- NbFe3Ni12 (P4/mmm, tetragonal): DFT (r2SCAN) theoretical band gap 0.00 eV
- Sr2Bi2Se5 (P-3m1, trigonal): hybrid DFT (HSE06) theoretical band gap 1.41 eV
- YMn2Si2 (I4/mmm, tetragonal): DFT (r2SCAN) theoretical band gap 0.00 eV
- Ta5Mo11 (Pm): DFT (r2SCAN) theoretical band gap 0.00 eV
- CdInAlS4 (I-4): hybrid DFT (HSE06) theoretical band gap 3.22 eV [lab value: CdInAlS4 (hexagonal): band gap 3.2 eV]
- ordered Ba0.75Sr0.25O (Amm2, orthorhombic): hybrid DFT (HSE06) theoretical band gap 3.52 eV
- Mg2ZnAs2 (P3m1, trigonal): hybrid DFT (HSE06) theoretical band gap 1.15 eV
- Ti3CrGaGe3 (P-31m, trigonal): DFT (r2SCAN) theoretical band gap 0.00 eV
- Al5Sb3Te3 (Pmm2, orthorhombic): hybrid DFT (HSE06) theoretical band gap 1.48 eV
- Sc2ZrN3 (Immm): DFT (r2SCAN) theoretical band gap 0.00 eV
- Ga2Si2O7 (C2/c, monoclinic): hybrid DFT (HSE06) theoretical band gap 5.94 eV
- Ga4GeSb2Se (I-4, tetragonal): hybrid DFT (HSE06) theoretical band gap 0.82 eV